DFT results

r²SCAN predicts that indium arsenide [#87] has an E_f of 0.10 eV per atom. Experiment gives InAs (F-43m) a formation enthalpy of -58.6 kJ/mol (298 K).
BLYP predicts that TiW2 [#227] has an E_f of -0.02 eV per atom.
r²SCAN gives LaScCu2O2Te2 [#99] (remark: without LO-TO splitting) a top zone-centre optical mode of 451 cm-1.
PET-OMAD-S (machine-learned potential) gives Sn2Si3 [#166] an E_f of 0.13 eV per atom.